## Ru(CH$_{2}$CHCHCH$_{2}$)(CO)$_{3}$* dissociation into Ru(CH$_{2}$CHCHCH$_{2}$)(CO)$_{2}$* and CO* on H-precovered Ru(0001) (10.1 H/nm²), 1.59 nm² surface supercell
r²SCAN+rVV10//rev-vdW-DF2 results
remark: the same calculation in rev-vdW-DF2 missed its lab check on clean surfaces' barriers; a ligand is bound by another atom than usual; the search may have missed a lower arrangement of the layer
E$_{TS}$ − E$_{IS}$, with the adsorbed reactant as initial state: 0.45 eV

## RhF$_{6}$* → RhF$_{5}$* + F* on Rh(111) already carrying 23.8 × 10¹⁴ B adatoms/cm², 1.01 nm² surface supercell
optB88-vdW//rev-vdW-DF2 results
remark: the same calculation in rev-vdW-DF2 missed its lab check on clean surfaces' barriers; the surface itself rearranges; the layer rearranges into a lower form than its reference; an adsorbed state may be short-lived; the layer has a lower arrangement that the search missed; counts from the reactant's rearranged layer
E$_{TS}$ − E$_{IS}$, with the adsorbed reactant as initial state: 0.10 eV

## splitting of chemisorbed Ir(CH$_{2}$CH) into a iridium adatom and adsorbed CH$_{2}$CH on Ir(100)
optB88-vdW//rev-vdW-DF2 results
remark: the same calculation in rev-vdW-DF2 missed its lab check
E$_{TS}$ − E$_{IS}$, with the adsorbed reactant as initial state: 0.49 eV